First-principles data

Compound; Space group; Functional; Mean atomic volume [Å^3/atom]
tetragonal LaMg11; No. 141; r2SCAN meta-GGA; 24